First-principles data

When tetragonal ordered W0.75Mo0.25Cr (P4/mmm, No. 123) is calculated with DFT (r2SCAN), the reflectance at a wavelength of 450 nm is 60 %, the reflectance at a wavelength of 550 nm is 59 %, the reflectance at a wavelength of 633 nm is 57 % and the reflectance at a wavelength of 650 nm is 57 %. We ran DFT (r2SCAN) on tetragonal Mg8NiIn5 (I-4, No. 82) and found that its reflectance at a wavelength of 450 nm is 82 %, its reflectance at a wavelength of 550 nm is 81 %, its reflectance at a wavelength of 633 nm is 81 % and its reflectance at a wavelength of 650 nm is 81 %. When cubic YRhP (P2_13, No. 198) is calculated with DFT (r2SCAN), the reflectance at a wavelength of 450 nm is 53 %, the reflectance at a wavelength of 550 nm is 49 %, the reflectance at a wavelength of 633 nm is 50 % and the reflectance at a wavelength of 650 nm is 49 %. We ran DFT (r2SCAN) on ScO (P63/mmc) and found that its reflectance at a wavelength of 450 nm is 43 %, its reflectance at a wavelength of 550 nm is 51 %, its reflectance at a wavelength of 633 nm is 52 % and its reflectance at a wavelength of 650 nm is 53 %.